Crystal & Space group & Case & Theory & Remark & Result \\
\hline
YCuS2 & Pnma & - & HSE & - & calculated min. direct gap 2.850 eV \\
Pd$_{2}$Ga$_{2}$Al & P$\bar{3}$m1 & - & r²SCAN & - & density of states within about 0.4 eV of the Fermi energy 0.232 states/eV per atom \\
EuTl$_{3}$ & Pm$\bar{3}$m & (111) surface, d$_{slab}$ = 8.2 Å & DFT-LDA & - & magnetic moment per atom 1.77 μB per atom \\
Sr$_{4}$YSe$_{5}$ & I4/m & Te substituting for Se (Te$_{Se}$) (next to 4 Sr and 2 Y), 1/15 substitution & HSE & - & density of states within about 0.4 eV of the Fermi energy 0.241 states/eV per atom \\
MgHf$_{2}$In$_{3}$ & Cmmm & - & GGA-PBEsol & - & density of states within about 0.4 eV of the Fermi energy 0.380 states/eV per atom \\
ZrRuIn & Cmcm & (001) surface, d$_{slab}$ = 11.0 Å & r²SCAN & - & calculated band gap E$_{g}$ 0.00 eV \\
BaRu$_{2}$BP & I4mm & neutral antisite Ru on the P sublattice (Ru$_{P}$), 25-atom simulation cell, with respect to the elemental phases & MACE-MPA-0 (machine-learned potential) & - & energy of formation 4.43 eV \\
Ca$_{2}$CuFeO$_{3}$S & - & (100) film, approximately 8 Å thick, with Al on the outermost Fe sites & HSE & doubtful & calculated band gap E$_{g}$ 1.21 eV \\